- β-SbO2 (C2/c), (001) surface, 3.9 Å film: PBE+D3(BJ) work function 5.77 eV
- Sn4As3 (R-3m), (10-11) slab, 7.0 Å thick layer: DFT (PBEsol) work function 4.39 eV
- RuCoAl2 (P4/mmm), (110) slab, 6.2 Å thick layer: DFT (PBE) work function 4.79 eV
- A7 Sb, (0001) slab, 14.7 Å thick layer: DFT-LDA work function 4.50 eV [measured: Sb (rhombohedral, R-3m): work function = 4.55 eV]